Simulation summary

Formula  Symmetry  System  experiment  Theory  Theoretical direct band gap [eV]
GaBNP  P-6m2, no. 187  pressurized to 1 GPa  -  LDA  0.709
TaNb3N4  Pmm2  +3% uniaxial strain along [010]  -  GGA-PBEsol  0.395
palmierite-type Sr₃V₂O₈  -  -  optical gap 3.85 eV (rhombohedral, fundamental absorption boundary, optical absorption)  PBE0  6.241
GaAl7P8  Pm  -1% uniaxial strain along [010]  -  optB88-vdW  1.974